Rb3TbI6 in #5
functional: r2SCAN+rVV10
formation energy: -1.6 eV atom⁻¹

Bi3O3S in R-3
functional: r2SCAN
ρ × λ: 51.5 10⁻¹⁶ Ω m²
ρ × λ (best axis): 45.6 10⁻¹⁶ Ω m²
ρ_0λ along the worst transport axis: 69.5 10⁻¹⁶ Ω m²
spin polarization of the current (negative for minority spin): 0.00 %